Simulation summary

tetragonal AuO (No. 131) by r²SCAN → density ρ 11.68 g/cm³, average nearest-neighbor distance ⟨d_NN⟩ 2.148 angstrom, lattice parameter along the a axis 3.372 angstrom, unit-cell parameter c 5.327 angstrom, Au-site bond length averaged over the 4 nearest neighbours 2.148 angstrom
tetragonal Ca3SnSe4 (No. 123) by r2SCAN+D3(BJ) → atomic volume 26.2 Å3/atom
triclinic Sr4Zr3PbO12 (No. 2) by rSCAN (remark: doubtful: it includes the strain energy of another functional's geometry) → formation enthalpy -3.23 eV atom⁻¹
MgTe (R3m), +1% biaxial strain in the (0001) plane by r²SCAN → lowest Γ-point phonon frequency excluding acoustic modes (imaginary reported as negative) 38.40 cm⁻¹, directionally averaged lattice thermal conductivity κ_L at 300 K 15.29 W m-1 K-1, lattice thermal conductivity κ_⊥ (normal to c) at 300 K 15.54 W m-1 K-1, c-axis κ_lat at 300 K 14.80 W m-1 K-1, isotopically pure lattice thermal conductivity κ_pure at 300 K, averaged over x, y and z 16.30 W m-1 K-1
orthorhombic Al2In2N2PAs (No. 25), +2% biaxial strain parallel to (100) by GGA-PBEsol → N(E) within ~0.2 eV of E_F 0.207 states/eV per atom, E_strain 5.713 meV/atom, average in-plane stress (tensile positive) 2.713 GPa
orthorhombic La2Au3Ag (No. 25) by r²SCAN → N(E) within ~0.2 eV of E_F 0.751 states/eV per atom, isotropically averaged Drude plasma energy 4.450 eV, mean ρ_0 × λ over crystal directions 13.81 10⁻¹⁶ Ω m²
rhombohedral BePb3STe3 (No. 160) by PET-OMat-S (machine-learned potential) → formation enthalpy -0.32 eV atom⁻¹
orthorhombic ZnSbP (No. 24) by LDA → atomic volume 21.4 Å3/atom
orthorhombic ordered AlP0.5Sb0.5 (No. 26), at 2 GPa by r²SCAN (remark: without LO-TO splitting) → top zone-centre optical mode 439 cm⁻¹
Be2SSe (I-42d), -0.8% uniaxial strain along [100] by r²SCAN → lowest Γ-point phonon frequency excluding acoustic modes (imaginary reported as negative) 165.7 cm⁻¹, directionally averaged lattice thermal conductivity κ_L at 300 K 56.74 W m-1 K-1, lattice thermal conductivity κ_⊥ (normal to c) at 300 K 54.98 W m-1 K-1, c-axis κ_lat at 300 K 60.26 W m-1 K-1, isotopically pure lattice thermal conductivity κ_pure at 300 K, averaged over x, y and z 68.57 W m-1 K-1
tetragonal K2SeI4 (No. 139) by GGA-PBEsol → computed band-gap energy 1.37 eV
KGdTe2 (R-3m), -0.8% uniaxial strain along [0001] by HSE → lowest Γ-point phonon frequency excluding acoustic modes (imaginary reported as negative) 86.38 cm⁻¹
LaTiTaO6 (P-31c) by r2SCAN+D3(BJ)-ATM → static relative permittivity 31.1 [experiment: LaTiTaO6 (aeschynite, Pnma): static permittivity 24.4 (ceramic, at microwave frequency)]
trigonal LaNi2As2 (No. 164) by PBEsol+DMFT → largest long-lived d-shell local moment in the paramagnetic state 0.088 μB, largest equal-time local magnetic moment of any d shell 1.029 μB, effective mass enhancement 1.283
trigonal NbTi5C6 (No. 164) by r²SCAN → N(E) within ~0.4 eV of E_F 0.202 states/eV per atom
orthorhombic germanium monoselenide (No. 63) by HSE → computed band-gap energy 0.00 eV [experiment: GeSe (orthorhombic): band gap 1.2 eV (approximate value)]
Mg2SnGeN4 (Pmn21), -1% uniaxial strain along [100] by r²SCAN → E_strain 1.009 meV/atom, applied uniaxial stress (σ > 0 for tension) -2.551 GPa
VMnIrNi (Pmmm), -2% uniaxial strain along [100] by r2SCAN+rVV10 (remark: doubtful) → atomic volume 12.6 Å3/atom
hcp vanadium metal by PET-OMAD-S (machine-learned potential) → structural energy difference ΔE relative to the bcc phase 269.1 meV/atom
HgP2 (P63/mmc), at 2 GPa by vdW-DF (remark: doubtful: it relaxed to a cell whose proportions differ from the given one's by over 8%) → N(E) within ~0.2 eV of E_F 0.118 states/eV per atom
tetragonal SrZnCuGe2 (No. 119) by GGA-PBEsol → resistivity–mean free path product in the basal plane 17.03 10⁻¹⁶ Ω m², c-axis resistivity–mean free path product 21.95 10⁻¹⁶ Ω m², Poisson's ratio (Hill) 0.244, speed of sound (longitudinal, polycrystalline) 4.569 km/s, polycrystalline transverse sound velocity 2.660 km/s, θ_D from the mean sound velocity 331.1 K
CsRbK2Cl4 (P2/m) by TPSS (remark: doubtful) → harmonic average of the effective mass of holes over crystal directions 1.958 m₀
orthorhombic ordered Ba0.5Sr0.5PtNi (No. 44) by HSE → atomic volume 18.9 Å3/atom
triclinic RbCdAsBr3Cl3 (No. 1) by GGA-PBEsol → static relative permittivity 13.1